Simulation summary

With a search for hops corrected in HSE06 (with a learned potential, which alone relaxed some or all structures), we obtain for alpha-aluminium fluoride (R-3c) (ion: F, by: vacancy, directions: 1) a HSE06 hybrid-functional diffusion barrier of fluorine vacancies along the easiest route of 0.59 eV.
Calculations on Pt3Co8 (I4/mmm) with r²SCAN yield a maximum atomic magnetic moment μ_max of 2.12 μ_B, a magnetization of 1.44 T, an abs(P(E_F)) of 63 % and an energy of the lowest non-ferromagnetic order relative to the ferromagnetic state of 7 meV per magnetic atom.
With PBEsol, we obtain for Cr23C6 (Fm-3m) a bulk modulus B of 321 GPa.
Calculations on the (021) β-gallium(III) selenide surface with r²SCAN yield a surface energy γ of 0.47 J m-2.
Calculations on WRu5Si4 (R-3m) with r²SCAN yield a heat of formation of -0.39 eV per atom.
With r²SCAN+rVV10, we obtain for AlInLi2Te4 (I-4) a bulk modulus B of 30 GPa.
With r²SCAN, we obtain for ordered Mg0.75Zn0.25 (P6_3/mmc) a calculated density of 2.93 g/cm^3, a cohesive energy of 1.68 eV per atom and an electronic DOS g(E_F) of 0.295 per eV per atom. As measured, Mg0.75Zn0.25 (amorphous) has a density of 2.65 g/cm³ (metallic glass).
With r²SCAN, we obtain for Ba3Ga4O9 (P-1) an elastic shear modulus of 27 GPa and a Young's modulus of 72 GPa.